PdNiGeSi (space group Pmc2<sub>1</sub>), +2.4% [100] uniaxial strain, lateral dimensions fixed by DFT-LDA => DOS within ~0.2 eV of E<sub>F</sub> 0.248 states/eV per atom, energy relative to the unstrained structure 5.197 meV/atom, σ (uniaxial, tension positive) 5.027 GPa